Formula	Symmetry	Case	Theory	Remark	ΔE<sub>f</sub> [eV per atom]
monoclinic MoZrSe<sub>4</sub>	No. 8	nanosheet, 1L	PBE+D3(BJ)	-	-0.73
rhombohedral ScLuYLaO<sub>6</sub>	No. 146	-	SevenNet-l3i5 (machine-learned potential)	-	-3.47
MgZn4O5	Cm	-	PBE+D3	doubtful: it includes the strain energy of another functional's geometry	-1.66
monoclinic ordered Sc<sub>0.75</sub>Al<sub>0.25</sub>N	No. 12	-	PBEsol	-	-1.86
monoclinic Al<sub>2</sub>NiCo	No. 4	-	MACE-MPA-0 (machine-learned potential)	-	-0.54
LiMg7	P-6m2	-	PBE+D3(BJ)	doubtful: it includes the strain energy of another functional's geometry	-0.02
orthorhombic Sn<sub>2</sub>Cu<sub>3</sub>Co<sub>3</sub>	No. 25	-	PET-OMat-S (machine-learned potential)	-	0.08
tetragonal ordered Hf<sub>0.25</sub>Ti<sub>0.5</sub>Zr<sub>0.25</sub>O<sub>2</sub>	No. 89	-	LAK	doubtful: it includes the strain energy of another functional's geometry	-3.59